First-principles data

## PbHfO2S (space group P4/mmm)
SevenNet-0 (machine-learned potential) results
enthalpy of formation: -2.03 eV/atom

## Pb2CGe (space group R3m)
PW91 results
remark: doubtful: it includes the strain energy of another functional's geometry
enthalpy of formation: 0.99 eV/atom

## W2MoC3 (space group P-6m2)
MS2 results
remark: doubtful: it includes the strain energy of another functional's geometry
enthalpy of formation: -0.11 eV/atom

## WVN2 (space group P4/mmm)
MACE-MPA-0 (machine-learned potential) results
enthalpy of formation: -0.50 eV/atom

## GaB2N2Sb (space group Cm)
rVV10 results
enthalpy of formation: -0.19 eV/atom

## Ag2Cr3NbO8 (space group R-3m)
PBE+U results
enthalpy of formation: -2.01 eV/atom

## LiAg2Cd (space group Fm-3m)
PBEsol+D3(BJ) results
remark: doubtful: it includes the strain energy of another functional's geometry
enthalpy of formation: -0.13 eV/atom

## Sc5In2N7 (space group C2/m)
PBEsol results
enthalpy of formation: -1.42 eV/atom

## CoPt2NiAl4 (space group I4mm)
PBEsol results
enthalpy of formation: -0.80 eV/atom

## Al7N4P3 (space group R3m)
PBEsol results
enthalpy of formation: -0.78 eV/atom

## ScGaAlN3 (space group Imm2)
SevenNet-l3i5 (machine-learned potential) results
enthalpy of formation: -1.03 eV/atom

## CaZn5O6 (space group R3)
PBEsol results
enthalpy of formation: -1.72 eV/atom

## WRu3 (space group Pmmm)
PBE results
remark: doubtful: it includes the strain energy of another functional's geometry
enthalpy of formation: 0.08 eV/atom

## HfNb5C5 (space group Cm)
AM05 results
remark: doubtful: it includes the strain energy of another functional's geometry
enthalpy of formation: -0.75 eV/atom

## InGa3Te4 (space group P3m1)
LDA results
enthalpy of formation: -0.32 eV/atom

## GaBAsSb (space group R3m)
rev-vdW-DF2 results
enthalpy of formation: 0.21 eV/atom